| crystal | symmetry | case | method | remark | Bader charge of the Au atom (defect charge +1) [e] |
|---|---|---|---|---|---|
| MgAl2O4 spinel | Fd-3m | Au on Mg's site | DFT (r2SCAN) | this charge state isn't settled | 1.11 |